At the Boltzmann equation in the hybrid HSE06 level, FeY2SbO7 (space group Imma) (temperature: 300) shows a mean relative phonon linewidth at room temperature (BTE, HSE06) of 6.78 % and a fractional contribution of the wave-like channel to κ_ph at room temperature (BTE, HSE06 force constants) of 33.39 %.
At the r2SCAN meta-GGA level, CrSbO4 (space group I41md) shows an atomic volume of 10.8 A^3/atom.
At the Meep, on r²SCAN level, Cd11In (space group Amm2) shows an extinction ratio of the wire-grid polariser at a wavelength of 193 nm of -4.3 dB and a wire-grid polarizer transmittance at 193 nm of 21 %.
At the phonons at Γ and the response to a field (r²SCAN) level, GaZnAgS3 (space group C222) (temperature: 300, bands: hse06, carriers: holes, doping: 19) shows a static dielectric constant used in AMSET of 9.1 and a ħω_po of 39 meV.
At the r2SCAN meta-GGA level, SnPd5Y (space group P4/mmm) shows a density of 9.76 g/cm3, a ΔE vs. competing phases of 17 meV atom⁻¹, an atomisation energy per atom of 4.70 eV per atom and a density of states at the Fermi level of 0.18 per eV per atom.
At the r²SCAN+rVV10 level, Y5SbTe4 (space group I4/mmm) shows a ΔE_f of -1.54 eV per atom.
At the r2SCAN meta-GGA level, Ti2Al4C5 (space group R-3m) shows a ΔE_f of -0.43 eV per atom.
At the r²SCAN+rVV10 level, CuLa3N3 (space group P4/mmm) shows a ΔE_f of -1.34 eV per atom.
At the r2SCAN meta-GGA level, M'-lutetium tantalate shows a shear modulus μ of 70 GPa and a Young's modulus (Y) of 179 GPa.
At the r²SCAN+rVV10 level, the (110) facet of lanthanum oxysulfate (space group C2/c) shows a surface energy of 0.94 J/m2.
At the r2SCAN meta-GGA level, the (112) facet of IrNiScSi3 (space group I4/mmm) (without spin polarization) shows a WF of 4.17 eV.
According to r2SCAN meta-GGA, ordered YMg1.5Zn1.5 (space group R3m) has a magnetic moment of 0.00 Bohr magnetons per atom.
At the Boltzmann equation in r²SCAN level, ordered Hg0.25Zn0.75Te (space group I-42m) (temperature: 300) shows a κ_l,avg (300 K, phonon BTE, r2SCAN) of 2.84 W m⁻¹ K⁻¹, a lowest directional κ_L at room temperature (r2SCAN) of 2.62 W m⁻¹ K⁻¹, a maximum-to-minimum directional phonon thermal conductivity ratio at room temperature from the r²SCAN functional of 1.13, a mean phonon Γ/ω (r2SCAN, 300 K) of 1.7 % and a relative coherence contribution to the lattice thermal conductivity at room temperature (BTE, r2SCAN) of 3.02 %.
According to time-dependent r²SCAN, LiIrAl2 (space group Fm-3m) has a main peak position of the TDDFT energy-loss function of 19.4 eV.
At the r2SCAN meta-GGA level, Zn2NiAc (space group Pnma) shows a shear modulus μ of 20 GPa and a Young's modulus (Y) of 55 GPa.
According to DFT (PBEsol), RuSb (space group Pnma) has a shear modulus μ of 56 GPa and a Young's modulus (Y) of 152 GPa.
At the r2SCAN meta-GGA level, the (221) facet of Pb3Pa (space group Pm-3m) shows a surface energy of 0.71 J/m2.
At the r²SCAN+rVV10 level, the (101) facet of InCd2CuS4 (space group I-42m) shows a surface energy of 0.66 J/m2.
According to Boltzmann equation in r²SCAN, with Ag's mass set to 63.5, silver zinc tin sulfide (space group I-42m) (temperature: 300, mass of: Ag, mass: 63.5) has an average lattice thermal conductivity at room temperature (BTE, r2SCAN) with the atomic mass of one element changed of 1.52 W m⁻¹ K⁻¹, a lattice thermal conductivity along the most conductive direction at room temperature (BTE, r2SCAN, atomic mass of one element changed) of 1.70 W m⁻¹ K⁻¹, a κ_lat along the lowest-conductivity axis (T = 300 K, BTE, r²SCAN, mass of one atomic species changed) of 1.16 W m⁻¹ K⁻¹, a κ_L,max/κ_L,min at room temperature (r²SCAN, BTE, mass of one element modified) of 1.47, an orientationally averaged lattice thermal conductivity κ_l at room temperature with monoisotopic elements and mass substitution on one species (Peierls–Boltzmann equation, r2SCAN) of 1.53 W m⁻¹ K⁻¹ and a mean fractional linewidth ⟨Γ/ω⟩ at room temperature from the phonon BTE (r2SCAN, one element assigned a different mass) of 5.20 %.
According to r2SCAN meta-GGA, Ga5Zn3Ba4 (space group P-6m2) has an atomic volume of 28.7 A^3/atom.
In experiments on LiInS2 (Pna21), the band gap is 3.57 eV (orthorhombic, direct). At the DD-RSH-CAM with spin-orbit coupling level, lithium thioindate (space group Pna21) shows a theoretical band gap of 4.09 eV.
According to r2SCAN meta-GGA, GaFe6 (space group R-3m) has a shear modulus μ of 71 GPa and a Young's modulus (Y) of 186 GPa.
According to r2SCAN meta-GGA, the (001) facet of Mg2OTe (space group Pmmn) has an ionization energy of 5.35 eV.
According to Boltzmann equation in the hybrid HSE06, AlYTeO6 (space group P-31c) has a fractional contribution of the wave-like channel to κ_ph at room temperature (BTE, HSE06 force constants) of 2.66 %, a HSE06 Boltzmann-transport lattice thermal conductivity anisotropy (highest/lowest direction) at room temperature of 1.31, a HSE06 lattice thermal conductivity along the least conductive direction at room temperature of 9.67 W m⁻¹ K⁻¹, a mean relative phonon linewidth at room temperature (BTE, HSE06) of 0.90 % and a direction-averaged lattice thermal conductivity κ_lat at room temperature from the HSE06 phonon BTE of 11.69 W m⁻¹ K⁻¹.
At the r2SCAN meta-GGA level, Mg3RhSn (space group Cmcm) shows a ΔE_f of -0.40 eV per atom.
At the r2SCAN meta-GGA level, Zn6K2O7 (space group Pnnm) shows a density of 4.96 g/cm3, a ΔE vs. competing phases of 5 meV atom⁻¹ and an atomisation energy per atom of 3.63 eV per atom.
According to r2SCAN meta-GGA, Ag2SrLi2 (space group I4/mmm) has a root mean square Fermi velocity of 7.22 10⁵ m/s, a ħω_p,a of 4.29 eV, a plasma frequency for light polarized along b of 4.29 eV and an ω_p (E ∥ c) of 6.43 eV.
At the r²SCAN+D4 level, rhodium diarsenide (space group P-1) shows a magnetic moment of 0.00 Bohr magnetons per atom.
According to r²SCAN, from the Fermi surface, Ni3N (space group P6322) has a mean plasma frequency of 3.03 eV.
According to r2SCAN meta-GGA, the (30-31) surface of SrRh6Si4 (space group P-6m2) has a surface energy of 1.90 J/m2.
According to r2SCAN meta-GGA, TaPt (space group Pmma) has a density of 19.24 g/cm3, a ΔE vs. competing phases of 22 meV atom⁻¹, an atomisation energy per atom of 7.49 eV per atom and a density of states at the Fermi level of 0.46 per eV per atom.
At the Slack's formula on r²SCAN's elastic constants level, Mg2AsN3 (space group Cmc21) shows a lattice thermal conductivity at room temperature from the Slack model of 13.7 W m⁻¹ K⁻¹.